1. RbInP in C2/m: DFT-HSE06 lattice parameter along the a axis 11.34 Å, unit-cell parameter b 4.191 Å, unit-cell parameter c 8.540 Å, crystal density 4.380 g/cm3, mean NN distance 2.868 Å, conventional unit-cell parameter β 120.2 deg
2. Al3BP2As2 in Pmm2, orthorhombic, point defect Sn_Al (next to 4 As), substitution level 1/12: DFT-r2SCAN lattice parameter along the a axis 3.761 Å, unit-cell parameter b 3.827 Å, unit-cell parameter c 10.90 Å, average bond length at the dopant site (4 nearest neighbors) 2.564 Å, volume change per atom 1.455 %
3. MgTi5N6 in C2/m, monoclinic: DFT-r2SCAN lattice parameter along the a axis 5.188 Å, unit-cell parameter b 8.976 Å, unit-cell parameter c 5.192 Å, crystal density 5.067 g/cm3, mean NN distance 2.106 Å, conventional unit-cell parameter β 109.5 deg
4. Hf4Co7Ge6 in Im-3m, cubic, point defect Ti_Hf, substitution level 1/8: DFT-r2SCAN lattice parameter along the a axis 7.757 Å, average bond length at the dopant site (12 nearest neighbors) 2.734 Å, volume change per atom -0.855 %